First-principles data

* NaCuF₃ (sodium copper trifluoride) in Pnma, (100) surface, film thickness 8.3 Å: hybrid DFT (HSE06) surface energy 0.28 J/m²
* Y12Ni6Sn in Im-3: vdW-DF2 density of states within about 0.4 eV of the Fermi level 0.840 states/eV per atom
* Cd₅STe₄ in Cm, Cd-site In (site 1 of 5), 1 out of 15: DFT (r2SCAN) (remark: doubtful: the moment doesn't fit the electron count, so bands are partly filled on this k-mesh) net spin moment of the cell 0.556 μB, largest spin moment on one atom 0.074 μB
* Cs₂SeCl₆ (cesium hexachloroselenate) in Fm-3m, (110) surface, film thickness 14.5 Å: MS0 electron affinity 3.76 eV
* ZrSn₂SSe₅ in Cm: rVV10 volume 26.5 Å³ per atom
* Cr₂Ni₅Rh in I4/mmm: DFT (PBEsol) volume 11.1 Å³ per atom
* chalcopyrite copper indium sulfide in I-42d, In-site Ta, 1 out of 8: DFT (PBEsol) (remark: doubtful: the moment doesn't fit the electron count, so bands are partly filled on this k-mesh) computed widest gap near the Fermi level 0.217 eV, computed gap between filled and empty levels 0.000 eV [experimental value: undoped CuInS2 (chalcopyrite, I-42d): band gap = 1.53 eV]
* MoO₂Cl₂ (molybdenum(VI) dichloride dioxide) in Pmc2₁, ultrathin sheet, 1-layer: hybrid DFT (HSE06) ionization potential 9.03 eV